{"compound": "a-InGaZnO₄ (low density, 5.53 g/cc)", "system": "O atom (bonded to 3 Ga at 1.84 to 1.86 Å), quenched structure 1, no defects", "method": "r2SCAN with semicore states", "remark": "such values missed their lab check; a learned potential made the glass", "nuclear quadrupole coupling constant C_Q of ¹⁷O [MHz]": 5.00}
{"compound": "dissociation step *CH₃C(C)CHC(C)CH₃ → *CH₃C(C)CHCCH₃ + *C on the (0001) facet of Ru", "method": "r2SCAN+rVV10//rev-vdW-DF2", "remark": "the same calculation in rev-vdW-DF2 missed its lab check", "activation barrier relative to the adsorbed reactant [eV]": 1.68}
{"compound": "OH-covered SiO₂ (101) surface (α-cristobalite model) with 4.9 (Si-O)3Si-OH groups per nm²", "system": "etch step (*NH)2(*O)SiF + H(g) → (*NH)(*O)SiHF + *NH• (H• breaking the Si-N back bond, from the Si side; NH in place of two of the site's O neighbours), 1.63 nm² slab cell", "method": "HSE06-D3(BJ)//r2SCAN+rVV10", "remark": "this method missed its lab check on barriers; semilocal DFT tends to lower or remove radicals' barriers; the product is barely a minimum", "reverse activation barrier, E_a,rev [eV]": 0.02}
{"compound": "Mo", "space_group": "Im3̄m, cubic", "system": "unsupported 0.63-nm-thick nanosheet with (100) faces, made, conduction along [011] at 300 K, 4 atomic planes thick", "method": "PBEsol on rescaled r2SCAN geometries", "remark": "not checked against measurements; functionals differ widely on its moments", "ballistic electrical conductance per unit transverse length [G₀/nm]": 9.95, "Sharvin conductance per unit area [×10¹⁵ S/m²]": 1.23, "bulk-normalized ballistic conductance per area": 0.998, "bulk-normalized conductivity (CRTA, same τ as bulk)": 0.522}
{"compound": "CHCHCH* dissociation into C₂H₂* and CH* on Cu(111)", "method": "harmonic transition-state theory on r2SCAN+rVV10//rev-vdW-DF2", "remark": "the same calculation in rev-vdW-DF2 missed its lab check on barriers", "log10 of the forward rate constant in s⁻¹ at 200 °C": -4.3, "log10 of the forward rate constant in s⁻¹ at 300 °C": -1.2, "log10 of the forward rate constant in s⁻¹ at 400 °C": 0.9, "300 °C reverse rate constant per site at unit coverages, log10(k/s⁻¹)": 5.9}
{"compound": "ordered Hf₀.₅Zr₀.₅O₂", "space_group": "Pc, monoclinic", "system": "Cu_Hf, polar orthorhombic phase, Hf and Zr in alternate (001) planes, charge 0, spin 3/2, about C1 symmetry, nucleus: Hf with 7 O at 2.01 to 2.36 Å, 4.01 Å from the atom with the most spin", "method": "PBEsol on HSE06 geometries", "remark": "hardly checked against measurements for such a metal; a lower, rearranged state exists; the isotropic part lacks core polarization", "¹⁷⁷Hf Fermi contact hyperfine interaction [MHz]": -3.45, "¹⁷⁷Hf dipolar HFC A_dip (A∥ = A_iso + 2A_dip) [MHz]": 0.00}
{"compound": "AlN", "space_group": "P6₃mc, hexagonal", "system": "ordered alloy with Ga substituting for 1 of 8 Al atoms, WZ structure, P3m1 Al₇GaN₈ cell, charge state q = 0, tension ∥ [0001], other σ_ij = 0", "method": "r²SCAN", "true axial stress σ_t under 15% tensile strain [GPa]": 41.4, "true axial stress σ_t under 16.2% tensile strain [GPa]": 41.0, "true axial stress σ_t under 17.5% tensile strain [GPa]": 39.5}
{"compound": "hydroxylated m-HfO₂(1̄11) surface (OH coverage: 2.3 nm⁻² terminal, 2.3 nm⁻² bridging)", "system": "band of the bend of CH bonded to two C (mixed with the C-C stretch of CH bonded to two C; skeletal bend at C bonded to two C and N; the 2nd highest in wavenumber of 9 such; one mode per cell) at the reacting site after the step OH* + aniline → NHPh* + H2O, 1.3 nm² per periodic cell", "method": "r2SCAN+rVV10", "remark": "the product may have lower forms", "contribution of the assigned motion to the band [%]": 46}
{"compound": "β-Si₃N₄", "system": "Ta_Si, net magnetization 1 μB (q = -2), 0 μB (q = -3)", "method": "HISS", "remark": "one vibration describes it poorly; the carrier changes its orbital on the way; such barriers missed their lab check, and real ones can be far lower", "classical electron-capture energy barrier from the crossing of the configuration-coordinate curves, initial charge -2 [eV]": 0.76, "ΔE_b for e⁻ capture (Marcus), initial charge state -2 [eV]": 0.19}
{"compound": "(111) face of Si with one Si–H bond per top-layer atom", "system": "ordered monolayer of the alkene C6H12 (Si-H* + R-CH=CH2 → Si-CH2CH2R*, R = butyl)", "method": "rev-vdW-DF2", "remark": "this kind of calculation missed its lab check", "surface density that minimises the energy per adsorbed molecule (3.13, 3.91 and 5.21 compared) [molecules/nm²]": 3.91}
{"compound": "MoOCl₄ on O-terminated TiN(111), with a full O layer occupying the next N layer's sites", "system": "molecular adsorption, coverage 1.08 nm⁻²", "method": "rev-vdW-DF2", "remark": "not checked against measurements; an idealized termination; a bond of the surface opens", "adsorption energy (negative if bound) [eV]": -1.42}
{"compound": "dissociation of adsorbed C₂H₅ into adsorbed CH₃CH and an adsorbed H atom on Al-terminated γ-TiAl(110)", "method": "RPBE//rev-vdW-DF2", "remark": "not checked against measurements", "Δ_rE for separately adsorbed species [eV]": -0.04}
{"compound": "Al(CH₃)Cl(a) → Al(CH₃)(a) + Cl(a) on the W(110) facet", "method": "harmonic transition-state theory on rev-vdW-DF2", "remark": "this method missed its lab check on barriers", "300 °C reverse rate constant per site at unit coverages, log10(k/s⁻¹)": 9.2}
{"compound": "F + S system (two neutral atoms in free space)", "system": "stationary F atom bombarded by S at the stated lab energy, classical treatment, repulsive wall only, lowest state found", "method": "scalar-relativistic r2SCAN", "remark": "not checked against measurements", "stopping cross section due to elastic nuclear collisions at 269 eV [eV Å²]": 257, "stopping cross section due to elastic nuclear collisions at 806 eV [eV Å²]": 464, "stopping cross section due to elastic nuclear collisions at 2688 eV [eV Å²]": 660, "stopping cross section due to elastic nuclear collisions at 8063 eV [eV Å²]": 789}
{"compound": "an extra Cu atom in amorphous Ta75Si25", "system": "relaxed from the largest voids, mean over sites", "method": "r²SCAN", "remark": "a learned potential made the glass", "Bader partial charge of copper at rest, not at the saddle point [e]": -0.93, "Cu Bader volume at the local minimum [Å³]": 13.5, "magnetic moment of Cu at its equilibrium site [Bohr magnetons]": 0.0, "nearest-neighbour distance from Cu at its equilibrium position [Å]": 2.29}
{"compound": "SiH₂Cl₂ on unpassivated NiSi(010) in Pnma notation (short axis = b)", "system": "molecular adsorption, coverage 0.89 nm⁻²", "method": "rev-vdW-DF2", "remark": "may include a relaxation of the slab itself; the thin slab distorts; the surface is metastable, as it has a lower form; at best metastable, as a reacted form is lower in r2SCAN+rVV10", "shortest Cl-Ni bond length between adsorbate and surface [Å]": 2.31}